Simulation summary

HSE gives a (100) slab of SrCu2SiS4 (No. 121) (9.2 Å thick layer) a surface energy of 0.4 J/m2. r²SCAN gives a (110) slab of Cu2CdSiS2Se2 (No. 42) (13.9 Å thick layer) a surface energy of 0.6 J/m2. PET-OMat-S (machine-learned potential) predicts that a (100) slab of HfFeNiSi2 (No. 119) (3.7 Å thick layer) has a surface energy of 2.1 J/m2. PET-MAD-S 1.6 (machine-learned potential) predicts that a (100) slab of Pd7CuP2 (No. 139) (7.8 Å thick layer) has a surface energy of 1.4 J/m2. AM05 gives the (110) surface of Ag2Cu3Al8 (Cmmm) (20.5 Å film) (remark: doubtful: it includes the strain energy of another functional's geometry) a surface energy of 1.2 J/m2. GGA-PBEsol gives a (010) slab of IrAsTe (No. 29) (18.5 Å thick layer) a surface energy of 1.1 J/m2. HSE gives the (110) surface of ZrTiPd2 (P4/mmm) (6.5 Å film) (remark: doubtful: it includes the strain energy of another functional's geometry) a surface energy of 1.6 J/m2. HISS gives a (11-20) slab of ordered Hg0.75Zn0.25Te (No. 160) (9.1 Å thick layer) (remark: doubtful: it includes the strain energy of another functional's geometry) a surface energy of 0.2 J/m2.